Computed values

Crystal	Space group	System	Functional	Result	measured
Co3Si	No. 221	AFM stacking of FM (111) layers	DFT-HSE06	computed bandgap energy 0.00 eV	Co3Si (phase not stated): band gap = 0 eV (metallic, no gap)
Y2S2Te	No. 139	-	DFT-r2SCAN	volume 27.4 Å³/atom	-
CuSnSb2	No. 122	P = 3 GPa	DFT-PBEsol	computed bandgap energy 0.00 eV	-
C6H12N2PdS4	No. 2	-2% (100) biaxial strain	r2SCAN+rVV10	volume 10.7 Å³/atom	-